First-principles data

According to RPBE on rescaled r²SCAN geometries, a free-standing 0.59 nm thick (101) film of MoSi2 (space group I4/mmm, no. 139) (6 atomic layers, both faces Si-terminated and cut 0.99 Å above the next Mo layer, with 7.4 H atoms/nm² adsorbed in an ordered layer on the top face) (remark: this method missed its lab check on elements' work functions) has a work function (mean of the top and bottom faces) of 4.59 eV.

According to rev-vdW-DF2, adsorbed layer of C atoms on Rh(111) (1.01 nm² cell) (remark: the surface itself rearranges) has a work function (12.9 per nm²) of 6.05 eV and a mean Bader charge per adsorbate (12.9 per nm²) of -0.24 e.

According to rev-vdW-DF2, Al-terminated RuAl(100) with an adlayer of NO (1.07 nm² cell) has a work function (0.9 per nm²) of 3.77 eV, a mean Bader charge per adsorbate (0.9 per nm²) of -2.38 e, a work function (1.9 per nm²) of 4.17 eV and a mean Bader charge per adsorbate (1.9 per nm²) of -2.39 e.

At the rev-vdW-DF2 level, NH adsorbed on Ru(10-11) (0.93 nm² cell) (remark: the surface itself rearranges; a forced packing, past saturation) shows a work function (16.2 per nm²) of 3.05 eV and a mean Bader charge per adsorbate (16.2 per nm²) of -0.63 e.

At the rev-vdW-DF2 level, an adlayer of hfac on Ir(211) (1.82 nm² cell, hfac: hexafluoroacetylacetonate) shows a work function (2.2 per nm²) of 5.96 eV, a mean Bader charge per adsorbate (2.2 per nm²) of -0.68 e, a work function (2.7 per nm²) of 5.87 eV and a mean Bader charge per adsorbate (2.7 per nm²) of -0.64 e.

At the r2SCAN level, a free-standing 1.17 nm thick (110) film of Ta (space group Im-3m, no. 229) (5 atomic layers) (remark: this method missed its lab check on elements' work functions) shows a work function of 4.84 eV.

At the rev-vdW-DF2 level, Si-terminated TiSi(210) (lattice parameters b < c < a) covered with atomic titanium (0.97 nm² cell) (remark: lies above a mixture of thinner and denser layers in rev-vdW-DF2; the program warned about an electronic state) shows a work function (6.2 per nm²) of 3.68 eV, a mean Bader charge per adsorbate (6.2 per nm²) of 0.39 e, a work function (8.2 per nm²) of 3.79 eV, a mean Bader charge per adsorbate (8.2 per nm²) of 0.30 e, a work function (10.3 per nm²) of 3.98 eV and a mean Bader charge per adsorbate (10.3 per nm²) of 0.28 e.

According to PBEsol on rescaled r²SCAN geometries, a free-standing 0.46 nm diameter [100] nanowire of Mo2N (space group I41/amd, no. 141) (6 atoms per repeat, as Mo4N2) (remark: this method missed its lab check on elements' work functions; run without spin, though it may be magnetic) has a work function of 3.60 eV.

At the rev-vdW-DF2 level, an adlayer of ScCp on Sc/Si-terminated ScSi(010) (axes c < a < b) (1.6 nm² cell) (remark: the program warned about an electronic state) shows a work function (5.0 per nm²) of 2.83 eV and a mean Bader charge per adsorbate (5.0 per nm²) of -0.05 e.

At the RPBE//r²SCAN+rVV10 level, initially bare Ni(100), after adsorbing 16.7 S per nm² (0.96 nm² cell) (remark: a rebuilt layer, which a real surface needn't reach; its electronic state is in doubt; r2SCAN+rVV10 missed its lab check on level shifts) shows a work function of 5.00 eV and a change in work function from the unmodified surface of 0.22 eV.

According to r²SCAN+rVV10, a pseudomorphic Pd film on Pt(111) (1 monolayer) (remark: the slab's magnetism may be an artefact) has a work function of 5.22 eV, a shortest distance from the first layer to substrate Pt of 2.77 Å, a Bader charge per atom of the first layer of 0.01 e, a magnitude of the top layer's Hirshfeld spin moment per atom of 0.21 μB and a top layer's d-band centre relative to the Fermi level of -1.91 eV.

At the rev-vdW-DF2 level, Ti5Si3(0001) slab with Si/Ti termination and a NH adsorbate layer (1.44 nm² cell) shows a work function (2.1 per nm²) of 3.83 eV, a work function (4.2 per nm²) of 3.45 eV, a work function (6.3 per nm²) of 3.10 eV, a work function (8.3 per nm²) of 2.85 eV, a mean Bader charge per adsorbate (8.3 per nm²) of -1.32 e and a work function (10.4 per nm²) of 2.58 eV.

According to rev-vdW-DF2, adsorbed layer of B atoms on Cu(111) (0.9 nm² cell) (remark: lies above a mixture of thinner and denser layers in rev-vdW-DF2) has a work function (17.7 per nm²) of 5.13 eV, a mean Bader charge per adsorbate (17.7 per nm²) of -0.07 e, a work function (22.2 per nm²) of 5.11 eV and a mean Bader charge per adsorbate (22.2 per nm²) of -0.07 e.

According to rev-vdW-DF2, an adlayer of atomic O on Al/Ni-terminated NiAl(110) (0.94 nm² cell) (remark: the surface itself rearranges) has a work function (10.7 per nm²) of 5.43 eV, a mean Bader charge per adsorbate (10.7 per nm²) of -1.55 e, a work function (12.8 per nm²) of 5.09 eV, a mean Bader charge per adsorbate (12.8 per nm²) of -1.54 e, a work function (13.8 per nm²) of 4.99 eV and a mean Bader charge per adsorbate (13.8 per nm²) of -1.55 e.

According to rev-vdW-DF2, an adlayer of OH on Si-terminated CoSi2(111) (1.12 nm² cell) (remark: lies above a mixture of thinner and denser layers in rev-vdW-DF2) has a work function (3.6 per nm²) of 4.79 eV and a mean Bader charge per adsorbate (3.6 per nm²) of -0.78 e.

At the RPBE on rescaled PBEsol geometries level, a free-standing 1.06 nm diameter [111] nanowire of CoAl (space group Pm-3m) (38 atoms per repeat, as Al19Co19) (remark: this method missed its lab check on elements' work functions) shows a work function of 4.53 eV.

According to rev-vdW-DF2, O adlayer on the Al-terminated Al3Ti(110) surface (1.4 nm² cell) (remark: the surface itself rearranges; lies above a mixture of thinner and denser layers in rev-vdW-DF2) has a work function (8.6 per nm²) of 4.85 eV and a work function (10.7 per nm²) of 4.84 eV.

According to r²SCAN+rVV10, a pseudomorphic V film on Cu(100) (3 monolayers) has a work function of 5.04 eV, a shortest distance from the first layer to substrate Cu of 2.65 Å, a Bader charge per atom of the first layer of 0.30 e, a magnitude of the top layer's Hirshfeld spin moment per atom of 0.00 μB and a top layer's d-band centre relative to the Fermi level of 0.76 eV.

According to r²SCAN+rVV10, an inhibitor layer of N,N-dimethylaniline (bound by PhNMe2 → C8H10N* + ½ H2) on Mo (110), bare (1.54 nm² cell, 0.7 molecules per nm²) has a work function of 3.81 eV.

According to r2SCAN, a free-standing 0.67 nm thick (010) film of NiSi (space group Pnma, no. 62) (4 atomic layers, with 3.5 H atoms/nm² adsorbed in an ordered layer on the top face) (remark: this method missed its lab check on elements' work functions) has a work function (mean of the top and bottom faces) of 4.80 eV.

At the RPBE on rescaled r²SCAN geometries level, a free-standing 1.77 nm thick (001) film of NbAs (space group I41md, no. 109) (12 atomic layers, unlike faces with the top one Nb-terminated, with 8.3 N atoms/nm² adsorbed in an ordered layer on the top face) (remark: this method missed its lab check on elements' work functions) shows a work function (mean of the top and bottom faces) of 5.68 eV.

According to PBEsol on rescaled r²SCAN geometries, a free-standing 1.75 nm thick (110) film of Au (space group Fm-3m, no. 225) (12 atomic layers) (remark: this method missed its lab check on elements' work functions) has a work function of 5.11 eV.

At the rev-vdW-DF2 level, Si-terminated Mo5Si3(110) with an adlayer of CH3 (1.01 nm² cell) shows a work function (7.0 per nm²) of 3.82 eV, a mean Bader charge per adsorbate (7.0 per nm²) of -0.54 e, a work function (9.0 per nm²) of 3.76 eV, a mean Bader charge per adsorbate (9.0 per nm²) of -0.56 e, a work function (9.9 per nm²) of 3.74 eV and a mean Bader charge per adsorbate (9.9 per nm²) of -0.57 e.

At the r²SCAN+rVV10 level, one W atom on free-standing graphene with a divacancy whose 4 rim atoms each carry one H (where it lands, in a periodic sheet of 74 atoms) shows a work function (on the atom's side) of 4.15 eV.

According to rev-vdW-DF2, an atomic Cl overlayer on CsCl-type RuSi(110) terminated by both Ru and Si (0.97 nm² cell) has a work function (12.3 per nm²) of 5.96 eV and a mean Bader charge per adsorbate (12.3 per nm²) of -0.52 e.

According to r²SCAN+rVV10, Pt adatom (single atom) on defect-free freestanding graphene (where it lands, in a periodic sheet of 72 atoms) has a work function (on the atom's side) of 4.15 eV.

At the r²SCAN+rVV10 level, pseudomorphic W on bare WC(0001), ending in W (3 monolayers) shows a work function of 4.71 eV, a shortest distance from the first layer to substrate W of 2.71 Å, a Bader charge per atom of the first layer of -0.04 e, a magnitude of the top layer's Hirshfeld spin moment per atom of 0.00 μB and a top layer's d-band centre relative to the Fermi level of 0.03 eV.

According to r²SCAN+rVV10, pseudomorphic Os on Zn(0001) (3 monolayers) has a work function of 5.59 eV, a shortest distance from the first layer to substrate Zn of 2.72 Å, a Bader charge per atom of the first layer of -0.16 e, a magnitude of the top layer's Hirshfeld spin moment per atom of 0.00 μB and a top layer's d-band centre relative to the Fermi level of -1.92 eV.

According to r2SCAN, a free-standing 2.97 nm thick (111) film of Nb (space group Im-3m) (31 atomic layers) (remark: this method missed its lab check on elements' work functions) has a work function of 3.82 eV.

At the rev-vdW-DF2 level, C adlayer on the Si-terminated C54 TiSi2(111) surface (1.36 nm² cell) (remark: the surface itself rearranges) shows a work function (11.7 per nm²) of 4.87 eV and a mean Bader charge per adsorbate (11.7 per nm²) of -2.26 e.

At the r2SCAN level, a free-standing 1.87 nm thick (101) film of CuAl2 (space group I4/mcm) (30 atomic layers, both faces Al-terminated and cut 0.34 Å above the next Cu layer) (remark: this method missed its lab check on elements' work functions) shows a work function of 4.61 eV.

According to PBEsol on rescaled r²SCAN geometries, a free-standing 0.23 nm thick (111) film of Al (space group Fm-3m, no. 225) (1 atomic layer) (remark: this method missed its lab check on elements' work functions) has a work function of 4.41 eV.